Simulation summary

CoFe12Ni3 (Pm-3m)
functional: LDA
density of states N(E) averaged over approximately EF ± 0.4 eV: 1.225 states/eV per atom
degree of spin polarisation around EF: -30.28 %
G_VRH: 86.63 GPa
modulus of elasticity (Hill average): 229.2 GPa
highest zone-center phonon frequency of the computed cell: 324.6 cm^-1
largest atomic spin magnetic moment: 2.476 Bohr magnetons

TaV5W4 (101) (P4/mmm), 9.0 Å thick film
functional: HSE06
work function: 3.9 eV

N2TiZr2 (C2/m), neutral titanium on the zirconium site (4-fold site), 30-atom host supercell
functional: r²SCAN
mean outward relaxation of the nearest neighbours around the defect: -0.061 Å
maximum host-atom displacement: 0.073 Å

TiNi2Al3 (P4/mmm), Mo substituting for Ti, 1 in 4
functional: GGA-PBEsol
lattice parameter a: 2.819 Å
unit cell dimension c: 9.776 Å
average distance from the dopant site to its 12 nearest neighbors: 2.800 Å
relative change in mean atomic volume: -0.795 %